the aqueous cleavage of the Si-Si bond of SiH3-SiH3 (a cluster model of silicon) by HF, 6 further explicit waters, etchant at 1 mol/L, an alternative to the lowest path found, associative path by LC-ωPBE-D3(BJ)/SMD//B3LYP-D4 (remark: this method missed its lab check; rough, as a constrained structure stands in for a saddle) => ΔG‡ at 25 °C (maximum rise in G from the reactants or any prior minimum) 130.9 kJ/mol
interstitial O near the interface of amorphous Al2O3 on amorphous InGa3Zn2O8, 6.9 Å into the amorphous InGa3Zn2O8 from interface 2, bonded to 2 O at charge +2, bonded to 1 Ga + 2 In at charge -2 by HSE (remark: one site in one model; this method missed its lab check) => (+2/+1) charge transition level above the VBM of amorphous InGa3Zn2O8 1.20 eV, CTL (+2/+1) depth below the a-InGa3Zn2O8 CBM 1.66 eV, (+2/+1) charge transition level above the VBM of amorphous Al2O3 0.78 eV, CTL (+2/+1) depth below the a-Al2O3 CBM 4.65 eV, (+1/0) charge transition level above the VBM of amorphous InGa3Zn2O8 1.56 eV, CTL (+1/0) depth below the a-InGa3Zn2O8 CBM 1.30 eV